Simulation summary

AgCd2InSe4 [Cm]
functional: r²SCAN
density: 5.563 g/cm³
mean distance to the nearest neighbour: 2.606 Å
lattice constant a: 15.83 Å
lattice constant b: 4.313 Å
lattice constant c: 7.491 Å
β of the conventional cell: 117.0 °

MgPbF6 [Fm-3m]
functional: HSE06+BSE
binding energy of the lowest direct exciton: 2.438 eV
energy of the lowest bright exciton: 3.488 eV
refractive index at 589 nm with excitons: 1.538

tetragonal Mg₈Ir₂MnCu [P422]
functional: r²SCAN
remark: not the ground state
volume: 19 Å³ per atom

MgIn2SnN4 [I-42m]
functional: r2SCAN+D3(BJ)-ATM
hole mass (harmonic mean over directions): 0.239 m_e